{"formula": "orthorhombic Pt5Mg6", "sg": "Cmmm", "xc": "r2SCAN meta-GGA", "mean Mg Bader volume [Å3]": 5.6, "mean Pt Bader volume [Å3]": 30.0}
{"formula": "cubic Nb2Ga2Cu3CaO12", "sg": "Pn-3", "xc": "HSE06 hybrid DFT", "calculated electronic band gap [eV]": 3.62}
{"formula": "rhombohedral Fe9Ti2La", "sg": "R-3m", "xc": "r2SCAN meta-GGA", "N_5d(EF) of La in states/(eV·La atom)": 0.31, "N_4f(EF) of La in states/(eV·La atom)": 0.052, "N_3d(EF) of Ti in states/(eV·Ti atom)": 0.47, "N_3d(EF) of Fe in states/(eV·Fe atom)": 0.44}
{"formula": "monoclinic Cs2HPO4·2H2O", "sg": "P21/c", "xc": "r2SCAN shifted to the HSE06 gap", "refractive index at 21° from [001] at a wavelength of 589 nm": 1.56, "refractive index along the b axis at 589 nm": 1.57, "principal refractive index at 589 nm (49° from a)": 1.57}
{"formula": "trigonal Al2La6SiS14", "sg": "P3", "xc": "r2SCAN shifted to the HSE06 gap", "refractive index at 589 nm (E ⊥ c)": 2.62, "c-axis refractive index at 589 nm": 2.56}
{"formula": "orthorhombic Ru2Cs4OCl10", "sg": "Pbca", "xc": "r2SCAN+rVV10", "Ru–O nearest-neighbor distance [Å]": 1.78, "Ru–Cl nearest-neighbor distance [Å]": 2.36, "Cs–Cl nearest-neighbor distance [Å]": 3.44}
{"formula": "trigonal VBiTlCl6", "sg": "P-31c", "xc": "r2SCAN+U+rVV10", "ab-plane hole mass [m₀]": 21, "hole effective mass along the c axis [m₀]": 8.0}
{"formula": "orthorhombic Ga5Rh3La2", "sg": "Ibam", "xc": "r2SCAN meta-GGA", "width of the hyperbolic region [eV]": 0.00, "mean interband ε″ (800–2500 nm)": 37}
{"formula": "orthorhombic BiSeBr", "sg": "Pnma", "xc": "r2SCAN+rVV10", "main component Vzz of the EFG tensor at Br [×10²¹ V/m²]": -17.5, "asymmetry parameter η of the Br EFG tensor": 0.42, "Br quadrupolar coupling constant CQ (absolute value) [MHz]": 130, "highest nuclear quadrupole resonance frequency of bromine [MHz]": 67.1}
{"formula": "monoclinic Bi2Au3Sb2", "sg": "C2/m", "xc": "r2SCAN+rVV10", "volume-normalized absorption cross section of a small nanosphere in water (400–700 nm) [μm²/μm³]": 14, "volume-normalized absorption cross section of a small nanosphere in water (700–1350 nm) [μm²/μm³]": 3.2}
{"formula": "monoclinic Zn7Au4Y3", "sg": "C2/m", "xc": "r2SCAN meta-GGA", "occupation n_4d per Y atom": 2.5, "DOS-weighted average of E − EF over occupied Y 4d states [eV]": -2.56, "occupation n_5d per Au atom": 9.7, "DOS-weighted average of E − EF over occupied Au 5d states [eV]": -5.16, "occupation n_3d per Zn atom": 10, "DOS-weighted average of E − EF over occupied Zn 3d states [eV]": -7.55}
{"formula": "orthorhombic Li6NBr3", "sg": "Ibca", "xc": "r2SCAN shifted to the HSE06 gap", "photon energy at which the direct absorption coefficient reaches 1 μm⁻¹ [eV]": 3.57, "calculated absorption edge offset above Eg [eV]": 0.09, "photon energy at which the direct absorption coefficient reaches 10 μm⁻¹ [eV]": 4.24, "direct-transition absorption coefficient α(589 nm) [per μm]": 0.00, "ideal PCE at 0.5 μm absorber thickness (direct transitions only) [%]": 1.0}
{"formula": "tetragonal ordered SrIn1.5Ga2.5", "sg": "P-4m2", "xc": "r2SCAN meta-GGA", "density of states at the Fermi energy [per eV per atom]": 0.22}
{"formula": "BaIn4Ga2", "sg": "Cmmm", "xc": "r2SCAN meta-GGA", "width of the hyperbolic region [eV]": 0.00, "mean interband ε″ (800–2500 nm)": 60}
{"formula": "rhombohedral AlY3O6", "sg": "R-3", "xc": "r2SCAN meta-GGA", "mean Y Bader volume [Å3]": 12.7, "mean Al Bader volume [Å3]": 3.4, "mean O Bader volume [Å3]": 14.9}
{"formula": "cubic Al2NiZr3N", "sg": "Fd-3m", "xc": "r2SCAN meta-GGA", "mean atoms-in-molecules (AIM) charge on Zr [e]": 1.35, "mean atoms-in-molecules (AIM) charge on Ni [e]": -2.44, "mean atoms-in-molecules (AIM) charge on Al [e]": 0.16, "mean atoms-in-molecules (AIM) charge on N [e]": -1.94}